Calculated properties

Task: estimate the CCSD(T)//PBE0-D3(BJ) result for the gas-phase reaction Se(OiPr)2 + H2O → Se(OH)(OiPr) + iPrOH (remark: not checked against measurements; the barrier from the reactants' complex may be much higher).
Answer: activation enthalpy at 298 K (one step, from separated reactants) 126.0 kJ/mol

Q: What does r²SCAN-D4//ωB97X-D3(BJ) give for the metathesis reaction VOCl3 + Si2H6 → VH(O)Cl2 + SiH3SiH2Cl in the gas phase (remark: not checked against measurements)?
A: The activation enthalpy at 298 K (from separated reactants, singlet path) is 95.2 kJ/mol.

Q: What does PBE0-D3(BJ)//ωB97X-D3(BJ) give for the gas-phase reaction Ru(tmm)(CO)2 + Si(NH2)(OSiH3)3 → RuH(NHSi(OSiH3)3)(tmm)(CO)2 (second reactant: a molecular model of an amino group on oxide; surface modeled: silicon oxynitride; tmm: trimethylenemethane) (remark: not checked against measurements; the saddle lies below the product)?
A: The activation enthalpy at 298 K (from separated reactants, singlet path) is 65.3 kJ/mol.

Task: estimate the ωB97M(2)//PBE0-D3(BJ) result for the gas-phase reaction CH3NC(CH3)NCH2 → CH3NCCH2 + CH2NH (remark: the same calculation in ωB97M-V missed its lab check on main-group barriers).
Answer: activation enthalpy at 298 K (one step) 313.0 kJ/mol

Q: What does r²SCAN-D4//PBE0-D3(BJ) give for the gas-phase reaction Mo(NMe2)4 + H2O → Mo(NMe2)3(OH) + HNMe2 (remark: not checked against measurements; the barrier from the reactants' complex may be much higher)?
A: The activation enthalpy at 298 K (one step, from separated reactants) is 0.7 kJ/mol.

Q: What does ωB97M-V//PBE0-D3(BJ) give for the gas-phase reaction MoOBr3 + SiH4 → Mo(O)HBr2 + SiH3Br (remark: not checked against measurements)?
A: The activation enthalpy at 298 K (one step, from separated reactants) is 52.4 kJ/mol, the Gibbs energy of activation at 298 K and 1 bar (one step, from separated reactants) is 98 kJ/mol, the Gibbs energy of activation at 500 K and 1 bar (one step, from separated reactants) is 129 kJ/mol and the Gibbs energy of activation at 700 K and 1 bar (one step, from separated reactants) is 160 kJ/mol.

Task: estimate the CCSD(T)//PBE0-D3(BJ) result for the gas-phase reaction GaMe2(NHiPr) → GaMe2(NH2) + propene (remark: not checked against measurements).
Answer: activation enthalpy at 298 K (one step) 298.6 kJ/mol

Q: What does CCSD(T)//ωB97X-D3(BJ) give for the homogeneous gas-phase silylation step MoO2F2 + SiH2Cl2 → MoO2(SiHCl2)F + HF (remark: not checked against measurements; its basis overbinds saddles with such heavy atoms, so the barrier is probably too low)?
A: The activation enthalpy at 298 K (from separated reactants, singlet path) is 170.6 kJ/mol.

Task: estimate the PBE0-D3(BJ) result for the gas-phase reaction Ge(OtBu)2 → Ge(OH)(OtBu) + Me2C=CH2 (remark: not checked against measurements).
Answer: activation enthalpy at 298 K (one step) 225.2 kJ/mol and activation entropy at 298 K and 1 bar (one step) 11 J/(mol K)

Q: What does CCSD(T)//PBE0-D3(BJ) give for the gas-phase reaction Cd(NMe2)2 → CdH(NMe2) + MeN=CH2 (remark: not checked against measurements)?
A: The activation enthalpy at 298 K (one step) is 174.8 kJ/mol.

Task: estimate the ωB97M-V//ωB97X-D3(BJ) result for the oxidative addition RhCl(CO)2(g) + SiH2Cl2(g) → Rh(SiH2Cl)Cl2(CO)2(g) (remark: this method missed its lab check on activation energies).
Answer: activation enthalpy at 298 K (from separated reactants, singlet path) -32.2 kJ/mol

Q: What does r²SCAN-D4//ωB97X-D3(BJ) give for the oxidative addition MoI4(g) + HCl(g) → MoHClI4(g) (remark: the same calculation in ωB97M-V missed its lab check on activation energies)?
A: The activation enthalpy at 298 K (from separated reactants, singlet path) is 106.7 kJ/mol.

Q: What does RPBE//PBE0-D3(BJ) give for the gas-phase reaction SiH2I2 → SiI2 + H2 (remark: the same calculation in ωB97M-V missed its lab check on main-group barriers)?
A: The activation enthalpy at 298 K (one step) is 230.5 kJ/mol.

Task: estimate the r²SCAN-D4//PBE0-D3(BJ) result for the gas-phase reaction MoO2Cl2 + H2O → MoO2Cl(OH) + HCl (remark: not checked against measurements; the barrier from the reactants' complex may be much higher).
Answer: activation enthalpy at 298 K (one step, from separated reactants) 38.8 kJ/mol

Q: What does CCSD(T)//PBE0-D3(BJ) give for the gas-phase reaction SnCl3(OtBu) → SnCl3(OH) + Me2C=CH2 (remark: not checked against measurements)?
A: The activation enthalpy at 298 K (one step) is 218.8 kJ/mol.

Task: estimate the RPBE//PBE0-D3(BJ) result for the gas-phase reaction Nb((CH3)3CN)(N(CH3)2)3 → Nb((CH3)3CN)(CH3NCH2)(N(CH3)2) + HN(CH3)2 (remark: the same calculation in ωB97M-V missed its lab check on main-group barriers; the saddle lies below the separated products).
Answer: activation enthalpy at 298 K (one step) 136.0 kJ/mol

Task: estimate the CCSD(T)//ωB97X-D3(BJ) result for the gas-phase ligand exchange In(CH3)3 + Si2H6 → InH(CH3)2 + CH3SiH2SiH3 (remark: not checked against measurements; its basis overbinds saddles with such heavy atoms, so the barrier is probably too low).
Answer: activation enthalpy at 298 K (from separated reactants, singlet path) 113.4 kJ/mol

Task: estimate the CCSD(T)//PBE0-D3(BJ) result for the gas-phase reaction ZnH(OiPr) → ZnH2 + Me2CO (remark: not checked against measurements).
Answer: activation enthalpy at 298 K (one step) 131.0 kJ/mol

Task: estimate the ωB97M-V//PBE0-D3(BJ) result for the gas-phase reaction SnMe3(OiPr) → SnHMe3 + Me2CO (remark: not checked against measurements).
Answer: activation enthalpy at 298 K (one step) 195.8 kJ/mol, Gibbs energy of activation at 298 K and 1 bar (one step) 200 kJ/mol, Gibbs energy of activation at 500 K and 1 bar (one step) 202 kJ/mol and Gibbs energy of activation at 700 K and 1 bar (one step) 203 kJ/mol

Task: estimate the PBE0-D3(BJ) result for the gas-phase reaction Al(CH3CH(CH2)CH3)2(CH3O) → Al(CH3CH(CH2)CH3)(CH3O)(CH3) + CH3CHCH2 (remark: the same calculation in ωB97M-V missed its lab check on main-group barriers).
Answer: activation enthalpy at 298 K (one step) 153.7 kJ/mol and activation entropy at 298 K and 1 bar (one step) -8 J/(mol K)

Q: What does r²SCAN-D4//ωB97X-D3(BJ) give for the gas-phase reaction between MoO2I2 and SiH2Cl2 yielding the addition product MoO(SiH2ClO)ClI2 (remark: not checked against measurements)?
A: The activation enthalpy at 298 K (from separated reactants, singlet path) is 63.7 kJ/mol.

Task: estimate the ωB97M-V//PBE0-D3(BJ) result for the gas-phase reaction NH2CH2CH2NH2 → CH2CHNH2 + NH3 (remark: this method missed its lab check on main-group barriers).
Answer: activation enthalpy at 298 K (one step) 297.0 kJ/mol

Q: What does r²SCAN-D4//ωB97M-V give for the gas-phase reaction Ga(acac) + H2O → Ga(OH) + Hacac (acac: acetylacetonato) (remark: not checked against measurements; the saddle lies below the separated products; the barrier from the reactants' complex may be much higher)?
A: The activation enthalpy at 298 K (one step, from separated reactants) is 2.8 kJ/mol.

Task: estimate the ωB97M-V//ωB97X-D3(BJ) result for the oxidative addition RuCl2(CO)2(g) + NH3(g) → RuH(NH2)Cl2(CO)2(g) (remark: this method missed its lab check on activation energies).
Answer: activation enthalpy at 298 K (from separated reactants, singlet path) 78.6 kJ/mol